First-principles data

crystal; functional; E_m [eV]
Se hopping along O-Si⁴⁺-O at a Si(001)/SiO2 interface, model A (around 21: Si-O-Si 144° and 139°) at -0.2% strain; r2SCAN (VASP, relaxed, spin orbit: False, test path: True); 0.88
Si jump along O–Si(IV)–O around site 110 (144° and 135° Si–O–Si angles) in structural model B of a-SiO2; HSE06 (CP2K, on relaxed structures, auxiliary basis: admm-tz2p, force limit: 0.015); 0.1
C migration along the O-Si⁴⁺-O path in amorphous SiO2 (model C, around site 79, Si-O-Si angles 138° and 132°); HSE06; 2.32
Cu in charge state +1 migrating along O-Si⁴⁺-O in amorphous SiO2 (model B, around site 70, Si-O-Si angles 132° and 141°); HSE06 (VASP, on relaxed structures, arrangements: 3, cutoff ev: 460, mesh: 1, relaxer: hse06, test path: True); 0